Computed values

2H-WS₂ (P63/mmc) substitutionally doped with chlorine to 7.7×10²⁰ cm⁻³ (2.08% of the sulfur sites), bulk van der Waals crystal, ordered neutral dopants, lattice fixed at undoped-host r2SCAN+rVV10 values, 3m site, without spin-orbit coupling by r2SCAN on r2SCAN+rVV10 geometries (remark: not checked against measurements; another form is close in energy, and other methods may prefer it) → rms electron–impurity matrix element times supercell volume at momentum transfer 0.66 Å⁻¹, 0.00 eV from the band edge 45 eV Å³
GaAs (space group F-43m) doped with Tl to 1.4×10²¹ cm⁻³ (6.25% substitution of Ga), periodic dopants in charge state q = 0, undoped lattice parameters from r2SCAN, w/o SOC by LAK on r2SCAN geometries (remark: not checked against measurements) → rms electron–impurity matrix element times supercell volume at momentum transfer 1.11 Å⁻¹, 0.41 eV from the band edge 28 eV Å³